Within v2-sregTM, Au2GaGe2 in Cmc21 (on the lattice of Au2GaSn2) is found to have a density of states within about 0.2 eV of the Fermi level of 0.287 states/eV per atom.
Within rev-vdW-DF2, Ta2C in I4/mcm is found to have a density of states within about 0.2 eV of the Fermi level of 0.445 states/eV per atom.
NbHfSTe3 in P3m1 was studied in hybrid DFT (HSE06), where its density of states within about 0.2 eV of the Fermi level equals 0.547 states/eV per atom.
tetragonal Fe₆Ni₂PdPt in #99 was studied in HISS (remark: doubtful: the run may have ended in a false, metastable or unconverged electronic or spin state), where its density of states within about 0.2 eV of the Fermi level equals 0.259 states/eV per atom and its spin polarisation near the Fermi level equals -22.03 %.
cubic GeSe (germanium selenide) in #221 was studied in WC, where its density of states within about 0.2 eV of the Fermi level equals 0.579 states/eV per atom and its mean Fermi velocity equals 8.064 10⁵ m/s.
MnFe2Ni in P4/mmm (+1.6% biaxial strain in the (001) plane) was studied in PBEsol+SOC (remark: doubtful), where its density of states within about 0.2 eV of the Fermi level equals 1.049 states/eV per atom, its largest spin moment on one atom equals 1.921 μB and its largest orbital moment on one atom, in size equals 0.047 μB.
tetragonal La₂Pd₄SiSn₃ in #115 was studied in optB86b-vdW, where its density of states within about 0.2 eV of the Fermi level equals 0.566 states/eV per atom.
cubic GeIrMnMo in #216 (-1% uniaxial strain parallel to [001]) was studied in DFT-LDA, where its density of states within about 0.2 eV of the Fermi level equals 0.349 states/eV per atom, its mean Fermi velocity equals 3.429 10⁵ m/s, its spin polarisation near the Fermi level equals 30.59 %, its largest spin moment on one atom equals 2.518 μB, its magnetocrystalline anisotropy (positive for an easy axis) equals -0.035 meV/atom and its magnetocrystalline anisotropy per volume (positive for an easy axis) equals -0.421 MJ/m³.
rhombohedral C₃MoNTi₃ in #160 was studied in DFT (r2SCAN), where its density of states within about 0.2 eV of the Fermi level equals 0.364 states/eV per atom.
Within hybrid DFT (HSE06), orthorhombic HfSi₂TiW₂ in #38 is found to have a density of states within about 0.2 eV of the Fermi level of 0.344 states/eV per atom.
Within DFT (PBEsol), NaCl-type yttrium monoselenide is found to have a density of states within about 0.2 eV of the Fermi level of 0.489 states/eV per atom and a mean Fermi velocity of 8.536 10⁵ m/s.
rhombohedral Al₄CuGdGe₂ in #166 was studied in DFT (r2SCAN), where its density of states within about 0.2 eV of the Fermi level equals 0.161 states/eV per atom, its spin polarisation near the Fermi level equals 6.55 % and its largest spin moment on one atom equals 7.111 μB.
AgAu3Sn in C2/c was studied in hybrid DFT (HSE06), where its density of states within about 0.2 eV of the Fermi level equals 0.240 states/eV per atom.
tetragonal Ag₂Ga₂Y in #139 was studied in DFT (r2SCAN), where its density of states within about 0.2 eV of the Fermi level equals 0.441 states/eV per atom.
cubic AgF₆TlV in #216 ((111) in-plane biaxial strain of -3%) was studied in DFT (PBEsol) (remark: doubtful: the average over energy may be far from the value at the Fermi level itself, and can even change the other way), where its density of states within about 0.2 eV of the Fermi level equals 0.912 states/eV per atom.
CoPd7 in I4/mmm was studied in vdW-DF2, where its density of states within about 0.2 eV of the Fermi level equals 1.431 states/eV per atom, its spin polarisation near the Fermi level equals -45.05 % and its largest spin moment on one atom equals 2.002 μB.